Simulation summary

crystal & space group & system & theory & remark & result \\
\hline
SiF3–OSi(OH)F2 + H2O (aqueous Si–O cleavage assisted by H3PO4, SiO2 cluster model) & - & 3 further explicit waters, etchant at 1 mol/L, a second alternative to the lowest path found, associative path & ωB97M-V/SMD//B3LYP-D4 & this method missed its lab check; rough, as a constrained structure stands in for a saddle & activation free energy at 25 °C (largest rise from the reactants or any earlier minimum) 51.4 kJ mol⁻¹ \\
tetragonal rutile SnO2 & - & Co_Sn center, net spin 3 μB at charge 0 and 4 μB at charge -1, in a metastable form at charge 0 & HSE06 + one-dimensional multiphonon theory & a lower electronic state was found; other routes probably dominate; such values missed their lab check badly, and real capture can be far faster & electron trapping cross-section at 300 K, direct multiphonon mechanism, trap charge 0 before capture 1.3e-22 cm²; electron trapping cross-section at 150 K, direct multiphonon mechanism, trap charge 0 before capture 6.1e-23 cm²; electron trapping cross-section at 450 K, direct multiphonon mechanism, trap charge 0 before capture 2.9e-22 cm²; direct multiphonon electron capture coefficient at 300 K for the defect in charge state 0 3.2e-15 cm³/s; E_a of the electron capture cross section around 300 K, defect initially in charge state 0 0.05 eV \\
amorphous phase of In-Ga-Zn-O with 1:4:1 cation stoichiometry & - & Ga atom (bonded to 4 O; 3.94 Å from the defect) at an O vacancy (charge 0; the missing O was bonded to 1 Ga and 2 Zn; nearest metals Zn at 1.5 Å, Ga at 1.7 Å, Zn at 1.9 Å, Ga at 3.2 Å and In at 3.6 Å) & HSE06 on r²SCAN geometries & such values missed their lab check; a learned potential made the glass; includes a lasting rearrangement of the glass & gallium-71 quadrupolar coupling C_Q 18.0 MHz \\
NbB2 & P6/mmm & vacancy-assisted Mn migration, on Nb's site, paired with a vacancy of Nb & RPBE on r²SCAN geometries & the same calculation in r2SCAN missed its lab check; an upper bound & activation energy of diffusion at a fixed vacancy concentration 5.05 eV \\
monoclinic ZrO2 & - & Y_Zr-C_O pair, charge +2, spin 1/2, on the O site with 3 Zr at a mean 2.09 Å, about C1 symmetry, nucleus: Zr with 7 O at 2.10 to 2.23 Å, 2.93 Å from the atom with the most spin & PBEsol on HSE06 geometries & - & C_Q(⁹¹Zr) 20.9 MHz; net unpaired spin inside the atomic Voronoi polyhedron 0.015 electrons \\
TaSi2 & P6_222 & vacancy-assisted Ga migration, on Si's site, paired with a vacancy of Si & RPBE on r²SCAN geometries & not checked against measurements & binding energy of the solute–vacancy pair (positive values mean binding) 0.01 eV \\
wurtzite GaN & P6_3mc & N_i-As_N pair, net spin 1 μB at charge 0 and 0 μB at charge -1 & HISS & the pair isn't bound at some charges; this method missed its lab check & ε(-1/0) − E_v 3.21 eV; E_c − ε(-1/0) 0.85 eV \\
α-cristobalite SiO2(101) with a single-silanol surface concentration of 4.9 × 10¹⁴ cm⁻² & - & reaction Sn-O-H* + Ti(OMe)4 → Sn-O-Ti(OMe)3* + MeOH (next cycle's ligand exchange; following O-H* + SnCl4 → O-SnCl3* + HCl and then O-SnCl3* + H2O → O-SnCl2(OH)* + HCl and then O-SnCl2(OH)* + H2O → O-SnCl(OH)2* + HCl and then O-SnCl(OH)2* + H2O → O-Sn(OH)3* + HCl; the grafted Sn is bonded to one O and one OH of the surface), 1.63 nm² cell & transition-state theory on HSE06-D3(BJ)//r²SCAN+rVV10 with a ωB97M-V cluster correction & r2SCAN+rVV10 missed its lab check on barriers; a lower path may exist; other bonds change too; the products lie above the transition state; the starting surface has a lower form & log10(k/s⁻¹) from the adsorbed state at 100 °C 2.0; log10(k/s⁻¹) from the adsorbed state at 200 °C 4.2; log10(k/s⁻¹) from the adsorbed state at 300 °C 5.6; log10(k/s⁻¹) from the adsorbed state at 400 °C 6.6 \\
clean β-Mo2N-structure W2N(001), tetragonal phase & - & ordered monolayer of the thiol C18H38S (R-SH → RS* + ½ H2, R = octadecyl), 5.46 molecules per nm², 1 per cell & optB88-vdW on rev-vdW-DF2 geometries & this kind of calculation missed its lab check; such changes were mostly too negative; noisy by about 0.05 eV & work function change upon coating -0.86 eV \\
step ZrI4* + SiI3* → ZrI3* + SiI4* on the Si-terminated (021) facet of ZrSi2 (axes c < a < b) & - & - & r²SCAN+rVV10//rev-vdW-DF2 & the same calculation in rev-vdW-DF2 missed its lab check; a lower path, on which other bonds change too, may exist; the barrier may be far too high, as the top wasn't joined to the reactant; no saddle, as the path falls straight to the products; further bonds break past the saddle; the top lies below the separated reactants or products & proposed-path barrier height with the reactants adsorbed far apart as the zero of energy 0.40 eV \\
H2 adsorbed on Si-terminated PtSi(011) (axes b < a < c) precovered with 12.7 Pt per nm² & - & 1.58 nm² cell & r²SCAN+rVV10//rev-vdW-DF2 & the same calculation in rev-vdW-DF2 missed its lab check on clean surfaces; the surface itself rearranges; the layer rearranges into a lower form than its reference; it may split as it lands; an adsorbed state may be short-lived; the layer is metastable; it binds differently on the clean surface & change in E_ads with respect to the pristine surface (positive = less strongly bound) -0.27 eV \\
OH⁻ attack on Si(SiH3)3–Cl (molecular model of silicon after a halogen etch) in water with rupture of the Si–Cl bond & - & 2 further explicit waters, etchant at 1 mol/L, direct path with no adduct & DLPNO-CCSD(T)/CBS//B3LYP-D4 plus ωB97M-V/SMD solvation & this method missed its lab check; the change with temperature is unreliable; rough, as its top isn't a saddle & log10 of the per-bond transition state theory rate in s⁻¹ at 80 °C in 1 M etchant 6.0 \\
gaseous CH2CHO & - & name: vinoxy radical & G0W0@ωB97X-D3(BJ)//ωB97X-D3(BJ) & not checked against measurements & vertical ionization energy from occupied level 1 (counted from the HOMO, degenerate levels as one) 10.4 eV; vertical ionization energy from occupied level 2 (counted from the HOMO, degenerate levels as one) 10.5 eV; vertical ionization energy from occupied level 3 (counted from the HOMO, degenerate levels as one) 10.8 eV; vertical ionization energy from occupied level 4 (counted from the HOMO, degenerate levels as one) 13.5 eV; vertical ionization energy from occupied level 5 (counted from the HOMO, degenerate levels as one) 14.7 eV; vertical ionization energy from occupied level 6 (counted from the HOMO, degenerate levels as one) 14.9 eV \\
reaction Ru(cymene)(chd)(g) + 5 CH3CH2OH(g) → Ru(s) + 5 CH3CHO(g) + 8 C2H4(g) & - & chd: 1,3-cyclohexadiene, cymene: p-cymene & rev-vdW-DF2 & this method missed its lab check, putting depositions too far uphill & reaction energy (electronic) 7.37 eV; free energy of reaction, ΔG_r, at 200 °C and a partial pressure of 1 bar for each gas 0.56 eV; free energy of reaction, ΔG_r, at 300 °C and a partial pressure of 1 bar for each gas -0.66 eV; free energy of reaction, ΔG_r, at 400 °C and a partial pressure of 1 bar for each gas -1.87 eV \\
gaseous SiF3(hfac) & - & name: trifluoro(hexafluoroacetylacetonato)silane & binary-encounter-Bethe (BEB) theory on G0W0 levels//ωB97X-D3(BJ) & not checked against measurements & total electron impact ionisation cross-section at 100 eV 22.6 Å²; total electron impact ionisation cross-section at 200 eV 20.6 Å²; total electron impact ionisation cross-section at 500 eV 13.5 Å²; total electron impact ionisation cross-section at 1000 eV 8.61 Å² \\
Ga3AlP4 & P-43m & Gd_Ga center, an ordered alloy & hybrid DFT (HSE06) & - & shortest Gd–P separation, defect charge 0 2.64 angstrom; Gd dopant offset from the lattice site at q = 0 0.05 angstrom \\